r2SCAN run on Hf4NiCuP2 (space group No. 6) finished: elastic constant C44 = 134 GPa, elastic constant C55 = 95.5 GPa, elastic constant C66 = 112 GPa, elastic constant C15 = -6.5 GPa, elastic constant C25 = 7.9 GPa, elastic constant C35 = -13.9 GPa
r2SCAN run on Li2NpZrO6 (space group No. 146) finished: shortest Li–O bond length = 1.98 Å, shortest Np–O bond length = 2.06 Å, shortest Zr–O bond length = 2.08 Å
r2SCAN run on ZrNi5Si2 (space group No. 71) finished: cell volume per atom = 12.4 Å3/atom
r²SCAN+rVV10 run on RbKCuBr4 (space group P21/m) finished: electron effective mass along the b axis = 0.72 m₀, electron effective mass along a direction 5° from [001] = 23 m₀
r²SCAN+rVV10 run on K2BaUTe4 (space group No. 10) finished: electron effective mass along the b axis = 2.2 m₀, effective mass of electrons at an angle of 19° to the crystallographic a axis = 43 m₀
r2SCAN run on tungsten aluminium boride MAB phase finished: real part of the relative permittivity at 633 nm = 13, imaginary relative permittivity (2nk) at 633 nm = 9.5
r2SCAN run on Ba3InHf2O9 (space group No. 164) finished: mean Bader effective charge QB of Ba = 1.59 e, mean Bader effective charge QB of In = 1.98 e, mean Bader effective charge QB of Hf = 2.67 e, mean Bader effective charge QB of O = -1.34 e
r²SCAN with spin–orbit coupling run on barium magnesium tetrafluoride (BaMgF4) (space group No. 36) finished: spin splitting of the valence band = 13 meV, VB spin-splitting coefficient α = 0.10 eV Å, spin splitting ΔCB = 0.00 meV